low-density a-InGaZnO4 (ρ = 5.24 g/cm³), Zn atom (bonded to 4 O; 3.81 Å from the defect) at interstitial H (charge +1; as a hydroxyl; nearest metals Ga at 2.4 Å, Zn at 2.5 Å, Ga at 2.7 Å, Ga at 3.4 Å and Zn at 3.5 Å) / LAK on r2SCAN geometries (remark: such values missed their lab check; a learned potential made the glass) / ⁶⁷Zn quadrupole coupling C_Q (eQV_zz/h): 34.6 MHz